DFT results

| compound | symmetry | theory | colour CIELAB (L*) | colour CIELAB (a*) | colour CIELAB (b*) | colour CIELAB (C*) |
|---|---|---|---|---|---|---|
| Zr2IrGa8 | P4/mmm | DFT (r2SCAN) | 79 | -1 | 4 | 4 |
| In2Ga17 | R-3m | DFT (r2SCAN) | 95 | 0.00 | 0.00 | 0.00 |
| Zr3Pd | Cmcm | DFT (r2SCAN) | 82 | 1 | 0.00 | 1 |
| Sr3Ni2Cu2Sb4 | P-3m1 | r2SCAN+rVV10 | 67 | -2 | -4 | 4 |
| Pd3Pt2Bi2 | C2/m | DFT (r2SCAN) | 81 | 1 | 4 | 4 |
| NiPtZn2 | P4/mmm | DFT (r2SCAN) | 81 | 1 | 4 | 4 |
| SrLa2MgRu | P4/mmm | DFT (r2SCAN) | 78 | 2 | 7 | 7 |
| Sc6Ni2Ag | Immm | DFT (r2SCAN) | 77 | 0.00 | 3 | 3 |
| ScZrZn | Cmcm | DFT (r2SCAN) | 80 | 1 | 4 | 4 |
| AgIrBr6 | C2/m | r2SCAN+rVV10 | 40 | -3 | -8 | 8 |
| HfV3C2As2 | P3m1 | DFT (r2SCAN) | 76 | -1 | 7 | 7 |
| Cu5Zn | Amm2 | DFT (r2SCAN) | 89 | 0.00 | 8 | 8 |
| La8P3OTe4 | R-3m | r2SCAN+rVV10 | 55 | -7 | -5 | 9 |
| Y2MgHfN | P4/mmm | DFT (r2SCAN) | 73 | 2 | -2 | 3 |
| Pd8Sn2As | P4/mmm | DFT (r2SCAN) | 84 | 0.00 | 4 | 4 |
| Li3CdSi | Cmcm | DFT (r2SCAN) | 67 | 0.00 | -11 | 11 |
| Y3Ge3Si2 | P-62m | DFT (r2SCAN) | 79 | 0.00 | -2 | 2 |
| SrLaIr4Ge4 | P4/mmm | DFT (r2SCAN) | 70 | 3 | -2 | 4 |
| Hf2Be17 | P6_3/mmc | DFT (r2SCAN) | 76 | 2 | -2 | 3 |
| HoPdSn | P-62m | DFT (r2SCAN) | 75 | 4 | 5 | 6 |
| Pd6BiSe2 | I4mm | DFT (r2SCAN) | 81 | -1 | 6 | 6 |
| Zr4Al | I4/m | DFT (r2SCAN) | 81 | -1 | 1 | 1 |
| NbZnGaAl | I-4m2 | DFT (r2SCAN) | 73 | 2 | -1 | 2 |
| Y2Au4In3 | P-3m1 | DFT (r2SCAN) | 88 | -1 | 8 | 8 |